DFT-HSE06 predicts that wurtzite AlN with 25% Cr on the cation sublattice (zero pressure, one Al36Cr12N48 SQS) (remark: the same calculation in r2SCAN+rVV10 missed its lab check) has an ε_∞,⊥ of 6.05 and an extraordinary component of the high-frequency dielectric tensor, E ∥ c of 5.71.

r²SCAN on r²SCAN+rVV10 geometries predicts that a Cl atom (bonded to Al; accepting an H bond from O; one of 2 alike) of intact adsorbed AlMeCl2 on am-SiO2 with a surface OH concentration of 4.1 per nm² (adsorption density 0.69 nm⁻²) (remark: one small patch, and a learned potential made the glass; the surface is metastable, as it has a lower form) has a Bader charge on Cl in the ground state of -0.81 e, a Q_Bader of Cl (final state, incl. core-hole charge) of 0.03 e, an adsorbate Bader electron gain in the core-hole state (overstates charge transfer) of 0.08 and a range of initial-state Cl 2p3/2 core-level shifts among like atoms (max − min) of 0.25 eV.

transition-state theory on optB88-vdW//r²SCAN+rVV10 gives methoxo(methyl)bis(methylcyclopentadienyl)hafnium adsorbed on a full inhibitor layer of (dimethylamino)trimethylsilane (bound by SiMe3(NMe2) → SiC5H14N* + ½ H2; 2.0 per nm²), less one molecule per cell, on bare tungsten(110) (A = 1.48 nm², P = 10 Pa) (remark: not checked against measurements; with estimated vibrations) a log10 of the equilibrium fractional coverage by the intact molecule at 250 °C, ignoring reactions of -1.0.

HSE06+D3(BJ) predicts that an O vacancy near the interface of amorphous SiO2 on monolayer MoS2 (2.7 Å deep in amorphous SiO2 from interface 1, site coordinated to 2 Si, E_F = 0 measured from the VBM of 1L MoS2, molecular O2 reference) (remark: one site in one model; not converged with the cell's size; not checked against measurements) has a formation energy for a defect charge of +2 of 5.51 eV.

DFT-r2SCAN predicts that an O atom (bonded to 2 In and 1 Ga; to 1 In and 2 Ga without the defect; 3.01 Å from the defect) at an O vacancy holding one H (charge -1; as H on metal; the missing O was bonded to 3 Ga and 1 Zn; nearest metals Ga at 2.0 Å, Ga at 2.2 Å, Ga at 2.4 Å, Zn at 2.4 Å and Ga at 3.0 Å) in amorphous indium gallium zinc oxide with an atomic ratio of In:Ga:Zn = 1:3:2 (remark: such values missed their lab check; a learned potential made the glass; it may ionize in a larger cell; metals trap two of the electrons, and in HSE06 such forms are almost never as stable as charge +1; includes a lasting rearrangement of the glass) has an oxygen-17 quadrupolar coupling C_Q of -3.06 MHz and an electric-field-gradient (EFG) asymmetry η of 0.80.

B2GP-PLYP-D3(BJ)//ωB97X-D3(BJ) gives the EI fragmentation SiF(NH3) + e⁻ → [NH3]⁺ + SiF + 2e⁻ (gas phase) (remark: not checked against measurements) a thermochemical reaction threshold ΔE(0 K) of 10.79 eV.

optB88-vdW//rev-vdW-DF2 predicts that the reaction Ru(C2H5)Cp(CO)2* + O* → Ru(CH3CH)Cp(CO)2* + OH* on Ru(0001) precovered with 7.5 O per nm² (1.59 nm² cell) (remark: the same calculation in rev-vdW-DF2 missed its lab check on clean surfaces' barriers; an adsorbed state may be short-lived) has an activation energy relative to the separately adsorbed reactants of 1.21 eV.

DFT-PBEsol predicts that the band of the Zn-O stretch of O bonded to Mo and Zn (mixed with the skeletal bend at Mo bonded to Cl and four O; one mode per cell) at the reacting site after the step O-H* + MoO2Cl2 → O-MoO2Cl* + HCl on hydroxylated wurtzite ZnO(0001), with 5.6 bridging OH per nm² (1.1 nm² cell) (remark: the slab has an unscreened polarization field; the product may have lower forms) has a mean length of the bonds involved in the stretch of 1.969 Å.